Calculated properties

With LDA, we obtain for SnZrPb₂O₆ (R3m) a mh* (harmonic average over directions) of 0.811 m₀. Calculations on NaAg4Br5 (C2/m) (+2.4% biaxial strain in the (001) plane) with WC (remark: doubtful: it relaxed to a cell whose proportions differ from the given one's by over 8%) yield a mh* (harmonic average over directions) of 0.661 m₀, a strain energy of 2.635 meV atom⁻¹ and an average of the two in-plane principal stresses (tension taken as positive) of 0.780 GPa. Calculations on Al₃As₂Sb (I4̄m2) (+1.5% uniaxial strain along [001], other dimensions held) with AM05 yield a mh* (harmonic average over directions) of 0.199 m₀, a strain energy of 1.602 meV atom⁻¹ and an applied uniaxial stress (σ > 0 for tension) of 1.401 GPa. Calculations on MoWSSe₃ (P3m1) (+1% uniaxial strain along [11-20]) with LDA yield a mh* (harmonic average over directions) of 0.796 m₀. With revPBE, we obtain for Ga₃InCu₄O₈ (C2/m) (remark: doubtful) a mh* (harmonic average over directions) of 3.200 m₀. With PBEsol, we obtain for Sb₂O₅ (P2₁/c) (+1.6% biaxial strain in the (100) plane, other dimensions held) (remark: doubtful: this method may have relaxed the cell to another structure than the given one) a mh* (harmonic average over directions) of 0.978 m₀. Calculations on Ge₂SnSiO₈ (Immm) with PBEsol yield a mh* (harmonic average over directions) of 1.330 m₀. Calculations on YMgKH₆ (P3m1) with r2SCAN yield a mh* (harmonic average over directions) of 0.432 m₀.